Computed values

Q: What does WC give for trigonal ordered ZnS$_{0.75}$Se$_{0.25}$ (space group P3m1)?
A: The volume is 19.9 Å³ per atom.

Task: estimate the PBE result for trigonal ordered Mg$_{0.5}$Zn$_{0.5}$O (space group P3m1) (at 2.5 GPa).
Answer: volume 12.0 Å³ per atom